Calculated properties

rSCAN predicts that NiAg2Mn2O6 in R-3 (remark: not the ground state) has a net spin moment of 0.73 Bohr magnetons per atom.
GGA-PBEsol gives Sn3SeTe2 in P-3m1 (uniaxially strained by -1% along [0001]) (remark: without LO-TO splitting) an ω_max(Γ) of 142 cm⁻¹.